the YCrB<sub>4</sub>(211) surface [No. 55] (top layer YCrB<sub>4</sub>, then YCrB<sub>4</sub>) was studied in r2SCAN, where its outer atoms move out from slab middle (Y) equals 0.09 Å and its outer atoms move out from slab middle (Cr) equals -0.07 Å. Se on As's site in GeAs2O4 [P21/c] (site 4e at 0.38 0.14 -0.0) was studied in r2SCAN with HSE06 band edges, where its transition level above valence band (+1/-1) equals 1.62 eV, its transition level below conduction band (+1/-1) equals 2.36 eV, its transition level above valence band (-1/-3) equals 1.88 eV and its transition level below conduction band (-1/-3) equals 2.10 eV. the β-SbO<sub>2</sub>(100) surface [No. 15] (top layer a half layer of Sb, then O, from the bulk band edges) was studied in HSE06, where its ionization energy equals 6.54 eV. Within r2SCAN, phosphorus-site selenium paired with indium-site tin in cubic InP [No. 216] is found to have a lowest energy found relative to the nearest pair (charge +2, 4.9 Å apart) of -0.29 eV. Within HSE06, hafnium-site silicon paired with hafnium-site tungsten in ordered Hf<sub>0.5</sub>Zr<sub>0.5</sub>O<sub>2</sub> [No. 7] (long-range-ordered alloy) (remark: some electrons of Si_Hf–W_Hf(-6) may be the host's own; Si_Hf–W_Hf(-6) may not be converged; the host may rearrange around Si_Hf–W_Hf(-6)) is found to have a metastable transition level above valence band (-5/-6) of 5.16 eV and a metastable transition level below conduction band (-5/-6) of 0.43 eV. Within r2SCAN, the (010) surface of Y3MgAgAu2Ga2 [Amm2] (ending in half a plane of YMgAg over Ga) is found to have a work function of 3.48 eV. Within PBE0, aluminum-site zinc paired with the aluminum vacancy in α-Al<sub>2</sub>O<sub>3</sub> (remark: Zn_Al–v_Al(-4) may not be converged; Zn_Al–v_Al can rearrange into a lower defect; v_Al can rearrange into a lower defect) is found to have a binding energy (positive if they attract) (Zn_Al(-1) + v_Al(-3) → Zn_Al–v_Al(-4)) of -1.08 eV. Within r2SCAN with HSE06 band edges, lithium at an interstitial site in MgCN<sub>2</sub> [No. 166] (Δμ at the growth limit of lowest defect ΔH<sub>f</sub>) (remark: further charges may be stable) is found to have a formation energy with Fermi level at valence band top (charge +1) of -1.23 eV. Within r2SCAN with HSE06 band edges, oxygen-site fluorine in Au<sub>2</sub>(Se<sub>2</sub>O<sub>5</sub>)(SeO<sub>3</sub>)<sub>2</sub> [No. 15] (8f position, fractional coordinates 0.13, 0.05, 0.75, with the compound's decomposition products as reservoirs) (remark: further charges may be stable) is found to have a formation energy with Fermi level in mid gap of 0.19 eV. Within r2SCAN+rVV10 with HSE06 band edges, interstitial H in GeSeS [P21/c] (remark: further charges may be stable) is found to have a transition level above valence band (+1/-1) of 1.75 eV and a transition level below conduction band (+1/-1) of 0.86 eV. Within r2SCAN+rVV10 with HSE06 band edges, tellurium-site fluorine in wurtzite MgTe (remark: further charges may be stable) is found to have a transition level above valence band (+1/-1) of 2.47 eV and a transition level below conduction band (+1/-1) of 0.90 eV. the AgSiTeO<sub>6</sub>(110) surface [No. 15] (top layer Si, then 2 O (out of TeO<sub>2</sub>), O, O, Te (out of TeO<sub>2</sub>) and Ag<sub>2</sub>O<sub>4</sub>, from the bulk band edges) was studied in r2SCAN, where its ionization energy equals 6.32 eV. Silicon-site boron paired with a carbon antisite on the silicon site in 4H-SiC [No. 186] was studied in HSE06, where its binding energy (positive if they attract) (B_Si(0) + C_Si(0) + h⁺ → B_Si–C_Si(+1)) equals 0.84 eV, its binding energy (positive if they attract) (B_Si(0) + C_Si(0) → B_Si–C_Si(0)) equals 0.49 eV and its binding energy (positive if they attract) (B_Si(-1) + C_Si(0) → B_Si–C_Si(-1)) equals -0.05 eV. Phosphorus-site oxygen in AlSiP<sub>3</sub> [No. 62] (4c site at fractional coordinates (0.11, 0.25, 0.09), growth optimized for forming this defect) was studied in r2SCAN with HSE06 band edges, where its formation energy with Fermi level at valence band top (charge +1) equals 1.71 eV, its formation energy with Fermi level at valence band top (charge 0) equals 2.56 eV and its formation energy with Fermi level at valence band top (charge -1) equals 3.63 eV. Within HSE06, the rhombohedral CuHPO₄ (10-11) surface [No. 148] (CuHO₂ termination above O and O, from the bulk band edges) is found to have an ionization energy of 8.80 eV. the Ga<sub>2</sub>GeS(110) surface [No. 122] (top layer Ga<sub>2</sub>GeS, then Ga<sub>2</sub>GeS) was studied in r2SCAN, where its tensile surface stress averaged over directions equals 0.6 N/m. Within r2SCAN, CuMnCrO<sub>4</sub> [No. 74] is found to have a volume of 10.1 Å³/atom. Oxygen-site chlorine in γ-TeO<sub>2</sub> (4a position (0.17, 0.25, 0.22), optimal growth conditions for forming this defect) was studied in r2SCAN with HSE06 band edges, where its formation energy with Fermi level at valence band top (charge +1) equals -1.02 eV, its formation energy with Fermi level at valence band top (charge 0) equals 1.84 eV and its formation energy with Fermi level at valence band top (charge -1) equals 4.88 eV. Within DD-RSH-CAM, interstitial O in rhombohedral BaTiO3 [R3m] is found to have an emission width at 300 K (electron capture at charge +1) of 0.93 eV. Within r2SCAN with HSE06 band edges, lanthanum-site magnesium in LaNbO<sub>4</sub> [No. 88] (Δμ at the growth limit of lowest defect ΔH<sub>f</sub>) is found to have a formation energy with Fermi level in mid gap of 1.32 eV. Oxygen-site carbon in Cd<sub>2</sub>P<sub>6</sub>O<sub>17</sub> [No. 14] (crystallographic site 2a located at 0, 0, 0) was studied in r2SCAN with HSE06 band edges (remark: By its imaginary polar vibration the perfect crystal would distort at 0 K, and these numbers are for the undistorted form), where its transition level above valence band (-1/-2) equals 4.96 eV and its transition level below conduction band (-1/-2) equals 1.48 eV. Within r2SCAN+rVV10, the CsPO<sub>2</sub>S(001) surface [No. 2] (top layer S, then Cs) is found to have an outer atoms move out from slab middle (S) of 0.04 Å. Within r2SCAN with HSE06 band edges, sulfur-site bromine in Li<sub>4</sub>P<sub>2</sub>S<sub>6</sub> [No. 164] (lattice site 6i, frac. coords [0.23, 0.77, 0.24]) is found to have a unpaired electrons (charge +1) of 0.00, a unpaired electrons (charge 0) of 1 and a unpaired electrons (charge -1) of 0.00. brownmillerite-type Ca<sub>2</sub>MnGaO<sub>5</sub> [No. 46] was studied in r2SCAN+U, where its formation energy equals -2.69 eV/atom. Within r2SCAN+rVV10, the Sr<sub>10</sub>Bi<sub>4</sub>O<sub>3</sub>(001) surface [No. 139] (top layer SrBi, then Sr<sub>2</sub>O and, on the other side, top layer O, then 2 Sr) is found to have a mean surface energy of 0.39 J/m² and a mean tensile surface stress averaged over directions of 0.9 N/m. Within r2SCAN, the ordered W<sub>0.5</sub>Mo<sub>0.5</sub>(100) surface [No. 227] (top layer a half layer of WMo, then WMo) is found to have an outer atoms move out from slab middle (Mo) of -0.27 Å and an outer atoms move out from slab middle (W) of -0.28 Å. Mg on Si's site next to interstitial H in beta-Si3N4 [P63/m] was studied in HSE06, where its net spin moment (charge 0) equals 1 μB, its net spin moment (charge -1) equals 0 μB and its net spin moment (charge -3) equals 0 μB. Magnesium-site nickel in ordered Mg<sub>0.5</sub>Zn<sub>0.5</sub>Se [No. 122] (Δμ at the growth limit of lowest defect ΔH<sub>f</sub>) was studied in r2SCAN+rVV10 with HSE06 band edges, where its formation energy with Fermi level at valence band top (charge +2) equals 0.82 eV, its formation energy with Fermi level at valence band top (charge +1) equals 0.11 eV, its formation energy with Fermi level at valence band top (charge 0) equals 0.59 eV, its formation energy with Fermi level at valence band top (charge -1) equals 2.87 eV and its formation energy with Fermi level at valence band top (charge -2) equals 6.61 eV. Within HSE06, the (011) surface of Ba3Sr4O7 [Immm] (ending in half a plane of Ba over O, Ba, O and Sr, from the bulk band edges) is found to have an ionization energy of 3.60 eV. C on O's site in α-Sr3(PO4)2 [R-3m] (site 6c at 0 0 0.33) was studied in DD-RSH-CAM (remark: further charges may be stable), where its transition level above valence band (+4/+1) equals 3.67 eV, its transition level below conduction band (+4/+1) equals 5.91 eV, its transition level above valence band (+1/0) equals 4.63 eV, its transition level below conduction band (+1/0) equals 4.95 eV, its transition level above valence band (0/-1) equals 5.84 eV and its transition level below conduction band (0/-1) equals 3.73 eV. Sr on Hf's site in HfO2 [Pca21] was studied in PBE0 (remark: the host may rearrange around Sr_Hf(+1)), where its transition level above valence band (+1/0) equals 1.09 eV. Yttrium-site manganese in Gd2S3-type Y<sub>2</sub>O<sub>3</sub> (4c position, (x, y, z) = (0.26, 0.25, 0.95)) was studied in r2SCAN with HSE06 band edges (remark: further charges may be stable), where its transition level above valence band (0/-1) equals 2.28 eV and its transition level below conduction band (0/-1) equals 1.99 eV.